First-principles data

Interstitial H (charge 0; as H on metal; nearest metals Zn at 1.8 Å, Zn at 1.8 Å, Zn at 2.8 Å, Ga at 3.1 Å and Ga at 3.1 Å) in amorphous InGaZnO4 of low density (5.53 g/cm³) was studied in LAK on r²SCAN geometries (remark: not checked against measurements; a learned potential made the glass; the structure isn't a minimum in HSE06; this form is never the stable one in HSE06), where its rms EPR linewidth ΔB_rms (whole pattern, In, Ga and H hyperfine structure) equals 12.7 mT, its rms width of the whole ESR spectrum from In, Ga and H hyperfine coupling with the dominant nucleus omitted equals 3.9 mT and its spin participation number divided by the number of atoms in the cell (N ≈ 170) equals 0.040.